{"formula": "amorphous Si3N4 with 4.3 NH2 and 4.3 NH per nm²", "case": "reaction [CHO2]* + HfCl4 → Cl* + [CHO2]HfCl3 at a full inhibitor layer of HCOOH (bound by HCOOH + NH2* → CHO2* + NH3; 4.3 per nm²), 1.16 nm² cell", "xc": "r2SCAN+rVV10", "remark": "one patch of a glass that a learned potential made; the slab has a lower form", "d(Hf–O) of the reacting pair at the TS [angstrom]": 2.17, "d(Cl–Si) of the reacting pair at the TS [angstrom]": 2.18, "d(Hf–Cl) of the reacting pair at the TS [angstrom]": 3.03, "d(O–Si) of the reacting pair at the TS [angstrom]": 1.92}